{"formula": "PbSiC2", "sg": "P3m1", "xc": "GW (G0W0@PBE)", "computed smallest direct gap [eV]": 0.894}
{"formula": "AlBNAs", "sg": "R3m", "xc": "HSE06", "computed smallest direct gap [eV]": 1.452}
{"formula": "ordered HfSn0.25Ge0.25Si0.5O4", "sg": "P-4m2", "case": "+1.6% uniaxial strain along [001]", "xc": "HSE06@PBE", "computed smallest direct gap [eV]": 5.452}
{"formula": "KScTi2O6", "sg": "P4/mmm", "xc": "HSE03", "computed smallest direct gap [eV]": 3.239}